Computed values

Cu2U (space group Cmcm, No. 63) by optPBE-vdW (remark: doubtful: the cell isn't fully relaxed) -> net moment 0.00 μB per atom
MnGaGe (space group P4/nmm), +1.2% biaxial strain in the (001) plane by rSCAN -> net moment 0.94 μB per atom [observed: unstrained MnGaGe (Cu2Sb type, P4/nmm): saturation moment per atom = 0.553 μB]